First-principles data

YScNb2O8 (space group P2, No. 3), (001)-plane biaxial strain: +1.5%, cell clamped out of plane by GGA-PBEsol → m_h* (harmonic average over directions) 1.849 m_e, mean in-plane stress (negative in compression) 3.218 GPa
Sc2InBN4 (space group P3m1) by GGA-PBE → m_h* (harmonic average over directions) 0.572 m_e
KLaO2 (space group R-3m) by GGA-PBE (remark: doubtful) → m_h* (harmonic average over directions) 1.401 m_e
ordered Hf0.25Zr0.25Ti0.5O2 (space group Cmm2, No. 35) by AM05 → m_h* (harmonic average over directions) 2.453 m_e
ZnTiBr6 (space group R-3, No. 148) by GGA-PBEsol → m_h* (harmonic average over directions) 0.590 m_e
SnSi4C5 (space group P3m1), -3% uniaxial strain along [1-100], other dimensions held by GFN1-xTB (tight binding) → m_h* (harmonic average over directions) 1.114 m_e, strain energy 13.62 meV per atom, uniaxial stress (tension positive) -12.76 GPa
cubic tricesium antimonide, -3% uniaxial strain parallel to [110] by r2SCAN meta-GGA (remark: doubtful) → m_h* (harmonic average over directions) 0.721 m_e
ordered SnHf0.5Zr0.5O3 (space group R3m, No. 160) by TASK → m_h* (harmonic average over directions) 0.880 m_e
Y2HfTiO7 (space group Cm) by GGA-PBE → m_h* (harmonic average over directions) 1.557 m_e
RbCuMnS2 (space group I-4m2, No. 119), -3% biaxial strain parallel to (001) by GGA-PBE (remark: doubtful) → m_h* (harmonic average over directions) 0.640 m_e
ordered Al0.25In0.75P0.25As0.75 (space group Pm, No. 6), under 1.5 GPa pressure by LAK (remark: doubtful) → m_h* (harmonic average over directions) 0.194 m_e
Sn3S4Se2 (space group P-3m1, No. 164), -1.5% biaxial strain parallel to (0001) by DFT-LDA → m_h* (harmonic average over directions) 0.501 m_e
CsPbIClBr (space group Pmmm, No. 47), [010]–[100] shear strain: +3% by GGA-PBEsol → m_h* (harmonic average over directions) 0.140 m_e, strain energy 0.723 meV per atom, shear stress τ 0.185 GPa
ZnTa2O6 (space group P42/mnm) by PW91+U → m_h* (harmonic average over directions) 1.882 m_e
BaMgHfTiO6 (space group F-43m, No. 216) by GGA-PBEsol (remark: doubtful) → m_h* (harmonic average over directions) 1.299 m_e
h-BN (space group P63/mmc), at 0.5 GPa by r²SCAN+rVV10 (remark: doubtful) → m_h* (harmonic average over directions) 0.982 m_e